DFT results

Lu vacancy on the Al/Lu-terminated (100) surface of L1_2 Al3Lu, lowest-energy termination, no surface reconstruction
functional: PBEsol + transition-state theory with r²SCAN vibrations
remark: the same calculation in r2SCAN missed its lab check on pure metals' adatoms; an unusually large prefactor, for which the harmonic approximation is untested
log10 of the defect's own diffusion coefficient in cm²/s at 300 °C: -19.6
log10 of the surface mass-transport diffusivity δD in cm³/s at 100 °C (stoichiometric crystal): -45.9
log10 of the surface mass-transport diffusivity δD in cm³/s at 300 °C (stoichiometric crystal): -32.3
log10 of the surface mass-transport diffusivity δD in cm³/s at 400 °C (stoichiometric crystal): -28.5

the gas-phase reaction TeH(hmds) → Te + SiMe3(NHSiMe3), hmds: bis(trimethylsilyl)amido
functional: ωB97M(2)//PBE0-D3(BJ)
remark: not checked against measurements; spin-orbit coupling is treated only roughly
reaction enthalpy at 298 K: 52.6 kJ/mol

a-Ta2O5 (4.7 OH/nm²), bis(ethylcyclopentadienyl)ruthenium adsorbed on a full inhibitor layer of (dimethylamino)trimethylsilane (bound by SiMe3(NMe2) + H* → SiC3H9* + C2H7N; 3.9 per nm²), less one molecule per cell,, surface cell area 1.27 nm²
functional: transition-state theory on r²SCAN+rVV10
remark: not checked against measurements; crowded by its periodic images; one patch of a glass that a learned potential made; the slab has a lower form; with estimated vibrations
Arrhenius activation energy of molecular desorption (250 °C): 0.61 eV
log10 of the prefactor of molecular desorption in s⁻¹ (250 °C): 18.2
log10 of the rate constant of molecular desorption in s⁻¹ (150 °C): 10.9
log10 of the rate constant of molecular desorption in s⁻¹ (250 °C): 12.4

reaction Ga(O2CH)3(g) + e⁻ → Ga(O2CH)2⁺(g) + O2CH⁻(g) + e⁻
functional: PBE0-D3(BJ)//ωB97X-D3(BJ)
remark: not checked against measurements
thermochemical threshold energy at 0 K: 8.16 eV

3C-SiC, Y-on-Si substitution (Y(Si))
functional: DD-RSH-CAM
remark: this method missed its lab check
highest stable charge: 1 e
lowest stable charge: -1 e

HfSiO4 (I41/amd), vacancy of O, charge +1, spin 1/2, about Cs symmetry, nucleus: Hf with 7 O at 2.02 to 2.26 Å, 3.74 Å from the atom with the most spin
functional: PBEsol on HSE06 geometries
remark: this charge is never the stable one; the isotropic part lacks core polarization
isotropic ¹⁷⁷Hf hyperfine coupling a: 26.1 MHz
axial ¹⁷⁷Hf hyperfine coupling b (A∥ = a + 2b): 4.08 MHz

gas-phase protolysis Al(CH3CH(CH3)O)(CH3)2 + N2H4 → Al(NH2NH)(CH3)2 + CH3CH(CH3)OH
functional: PW6B95-D3(BJ)//ωB97X-D3(BJ)
reaction enthalpy at 298 K: 43.0 kJ/mol

α-cristobalite SiO2(101) with 4.9 single Si-OH groups per nm², reaction O-Hf(NEtMe)3* + HCOOH → O-Hf(NEtMe)2(O2CH)* + HNEtMe (co-reactant's ligand exchange; following O-H* + Hf(NEtMe)4 → O-Hf(NEtMe)3* + HNEtMe; the grafted Hf is bonded to one O and one OH of the surface), 1.63 nm² supercell
functional: transition-state theory on r²SCAN+rVV10
remark: this method missed its lab check on barriers; a higher saddle may lie on the way; a lower path may exist; the saddle may be that of another motion
log10 of the rate of crossing the barrier in s⁻¹ (from the gas at 1 Torr, per free site, 100 °C): 3.2
log10 of the rate of crossing the barrier in s⁻¹ (from the gas at 1 Torr, per free site, 200 °C): 2.6
log10 of the rate of crossing the barrier in s⁻¹ (from the gas at 1 Torr, per free site, 300 °C): 2.2
log10 of the rate of crossing the barrier in s⁻¹ (from the gas at 1 Torr, per free site, 400 °C): 2.0
log10 of the rate constant of crossing the barrier in s⁻¹ (from the adsorbed state, 100 °C): 5.4
log10 of the rate constant of crossing the barrier in s⁻¹ (from the adsorbed state, 200 °C): 6.9

zinc blende ZnO with Mg on 75% of the cation sites, stress-free, one quasi-random Mg36Zn12O48 cell
functional: r²SCAN+rVV10
remark: not checked against measurements
lattice constant a: 4.548 Å

W-doped polar orthorhombic (Pca2_1) Hf0.5Zr0.5O2 with W on 6.25% of the cation sites and compensating vacancies on 3.12% of the cation sites, zero stress, single Zr15Hf14W2O64 SQS, homogeneous polarization switching via Pbcm, O ions crossing the cation planes
functional: HSE06 on r²SCAN+rVV10 geometries
remark: not checked against measurements
switching barrier: 169.4 meV per formula unit

Ne + Os system (two neutral atoms in free space), unrestricted formalism, lowest electronic state obtained
functional: scalar-relativistic r²SCAN
net number of unpaired spins (0.6 Å apart): 2
net number of unpaired spins (0.7 Å apart): 2
net number of unpaired spins (0.8 Å apart): 2
net number of unpaired spins (0.9 Å apart): 2
net number of unpaired spins (1 Å apart): 2
net number of unpaired spins (1.1 Å apart): 2

the aqueous cleavage of the Si-N bond of SiF3-N(SiH3)2 (a cluster model of silicon nitride) by OH⁻ with N(CH3)4⁺, 3 further explicit waters, etchant at 1 mol/L, its parts already together, associative path
functional: PBE0-D3(BJ)/SMD//B3LYP-D4
remark: this method missed its lab check; ωB97M-V's Si-N barriers are far below those from measured etch rates
Gibbs energy barrier at 25 °C (largest rise from the reactants or any minimum reached first): 76.9 kJ/mol
log10 of the Eyring rate per bond in s⁻¹ (25 °C, 1 mol/L of preassociated etchant): -0.7

wz-Al0.83Sc0.17N with a cation-site Y concentration of 12.5%, cell and ions relaxed to zero stress, single Al34Sc8Y6N48 SQS cell
functional: HSE06
remark: this method missed its lab check
calculated band gap (counting any defect levels): 4.50 eV

pristine surface of amorphous InGaZnO4, N atom (bonded to 2 C and Si) of intact adsorbed SiH(NMe2)3, θ = 0.86 nm⁻²
functional: r²SCAN ΔSCF on r²SCAN+rVV10 geometries
remark: not checked against measurements; one small patch, and a learned potential made the glass; at best metastable, as a reacted form is lower; a bond of the surface opens
core-level N 1s binding-energy shift (relative to N bonded to 2 C and Si in gaseous SiH(NMe2)3): 0.40 eV
initial-state part of the N 1s shift (relative to N bonded to 2 C and Si in gaseous SiH(NMe2)3): 1.42 eV
final-state (screening) part of the N 1s shift (relative to N bonded to 2 C and Si in gaseous SiH(NMe2)3): -1.02 eV

cubic diamond (C), substitutional O atom (O(C))
functional: HSE06
emission width at 300 K (electron capture at charge +1): 0.54 eV

the gas-phase dissociative ionization e⁻ + CClBr2I → CBr2I⁺ + Cl + 2 e⁻
functional: PBE0-D3(BJ)//ωB97X-D3(BJ)
thermochemical threshold energy at 0 K: 10.47 eV